optB86b-vdW on r²SCAN geometries gives Bi diffusing by the vacancy mechanism in cubic ScAl in Pm-3m, #221 (replacing aluminum, with an aluminum-site vacancy as its partner) (remark: not checked against measurements; the whole cell distorts, so it may depend on the cell's size; an upper bound; activation energies built on it missed their lab check) a barrier to long-range 3D migration of 2.41 eV and an energy of the highest solute–vacancy exchange transition state above the lowest-energy solute–vacancy pair of 1.80 eV.
PBEsol on r²SCAN geometries gives Ca diffusing by the vacancy mechanism in cubic RuTi in Pm-3m, #221 (initial configuration Ca on Ru site plus V(Ru), ground-state pair has Ca shifted to the Ti site) (remark: not checked against measurements; a structure wasn't relaxed in its final electronic state; an upper bound; activation energies built on it missed their lab check) a barrier to long-range 3D migration of 4.04 eV and an energy of the highest solute–vacancy exchange transition state above the lowest-energy solute–vacancy pair of 1.11 eV.
PBEsol on r²SCAN geometries predicts that interstitial Sb (Sb_i) diffusion in tetragonal IrO2 in P4_2/mnm, #136 (remark: not checked against measurements; a structure wasn't relaxed in its final electronic state) has an activation energy for migration in the [001] direction of 0.52 eV, a barrier to long-range 3D migration of 1.89 eV, a solution energy at the highest saddle point, relative to bulk Sb of 5.84 eV, a ΔE (true interstitial − most stable form, on a host atom's site) of 0.36 eV and a migration barrier for purely interstitial diffusion, without occupying a host lattice site of 0.16 eV.
RPBE gives diffusion of the pair of substitutional Ti and a vacancy on Si sites along the (112)[1-10] symmetric tilt grain boundary in C11b WSi2 (remark: not checked against measurements; may depend on the cell's width) a migration barrier E_m, [1-10] direction of 2.44 eV, an excess migration barrier over bulk for the easiest direction of 1.26 eV and a migration barrier in the easiest direction minus the bulk's, plus the segregation energy of -0.66 eV.
PBEsol on r²SCAN geometries gives Sn migration by the interstitial mechanism in Nb2N in P-31m (remark: not checked against measurements; a lower, disordered structure isn't counted) an activation energy for migration within the (001) plane of 0.61 eV, a barrier to long-range 3D migration of 2.01 eV, a solution energy at the highest saddle point, relative to bulk Sn of 9.07 eV, a ΔE (true interstitial − most stable form, on a host atom's site) of 0.18 eV and a migration barrier for purely interstitial diffusion, without occupying a host lattice site of 0.42 eV.
PBEsol on r²SCAN geometries gives Sb diffusing by the vacancy mechanism in trigonal Ta2N in P-31m, #162 (replacing tantalum, with a tantalum-site vacancy as its partner) (remark: not checked against measurements; activation energies built on it missed their lab check) an activation energy for migration within the (001) plane of 4.24 eV, an upper bound on the migration barrier for three-dimensional diffusion of 4.43 eV and an energy of the highest solute–vacancy exchange transition state above the lowest-energy solute–vacancy pair of 4.11 eV.
DFT (r2SCAN) gives Sc diffusing by the vacancy mechanism in hexagonal Re in P6_3/mmc, #194 (replacing rhenium, with a rhenium-site vacancy as its partner) (remark: not checked against measurements) an activation energy for migration within the (001) plane of 1.65 eV, an upper bound on the migration barrier for three-dimensional diffusion of 1.74 eV, an energy of the highest solute–vacancy exchange transition state above the lowest-energy solute–vacancy pair of 0.10 eV and an E_b(solute–vacancy), with E_b > 0 for attraction of 0.54 eV.
DFT-PBEsol gives Ni migration by the interstitial mechanism in zinc-blende InP in F-43m (path: the lowest for long-range travel, charge 0) a migration energy ΔE_m of 0.65 eV.
RPBE predicts that diffusion of the pair of substitutional Cl and a vacancy on Rh sites along the Σ3 (112)[1-10] symmetric tilt grain boundary in CsCl-type RhAl (remark: not checked against measurements) has a migration barrier E_m, [1-10] direction of 3.92 eV.
DFT (r2SCAN) predicts that Cr diffusing by the vacancy mechanism in orthorhombic ZrSi2 in Cmcm, #63 (substitutional on the Zr site, bound to V_Zr, lattice parameters c < a < b) (remark: not checked against measurements; an upper bound; activation energies built on it missed their lab check) has an activation energy for migration in the [100] direction of 4.05 eV, an upper bound on E_m for in-plane migration in (010) of 4.15 eV, an upper bound on the migration barrier for three-dimensional diffusion of 5.27 eV and an energy of the highest solute–vacancy exchange transition state above the lowest-energy solute–vacancy pair of 2.95 eV.
hybrid DFT (HSE06) predicts that interstitial Ga (Ga_i) diffusion in C-type Sc2O3 (path: the lowest for long-range travel, charge +3) (remark: not checked against measurements) has a migration energy ΔE_m of 1.49 eV, a pressure derivative of the migration barrier, dE_m/dP of 6.4 Å^3, a minimum ∂E_m/∂ε_biax over orientations, (001) plane, tensile strain positive of -141 meV/%, a highest slope of migration energy vs. tensile biaxial strain in the (001) plane among hop orientations of -45 meV/%, a lowest (signed) strain coefficient of the migration energy among orientations, under uniaxial tension along [110] of -106 meV/% and a max. dE_m/dε over orientations (uniaxial stress ∥ [110], tensile ε > 0) of 48 meV/%.
hybrid DFT (HSE06) predicts that interstitial Au (Au_i) diffusion in CuAu-type InGaAs2 (an ordered alloy, path: the lowest for long-range travel within one plane, charge +1) (remark: not checked against measurements) has a migration energy ΔE_m of 0.44 eV.